compound	theory	segregation energy per defect [eV]	boundary energy [J/m²]	excess volume [Å]
Σ11(113) grain boundary in Cu with substitutional S at the loose site in a 4-fold supercell	PET-MAD (a learned potential)	-0.201	0.267	0.477